We ran HSE06 on W on Ga's site in zinc-blende GaAs (F-43m) (charge 0, spin 1/2, about D2d symmetry, nucleus: As with 4 Ga at 2.45 to 2.46 Å, 6.17 Å from the atom with the most spin, mean of 4 alike) (remark: the ground state is unsure; the isotropic part lacks core polarization; in a test radical the isotropic part was over 25% off the all-electron value) and found that its A_iso(⁷⁵As) is 8.44 MHz and its axial hyperfine interaction parameter b for ⁷⁵As (where A∥ = a + 2b) is 1.28 MHz.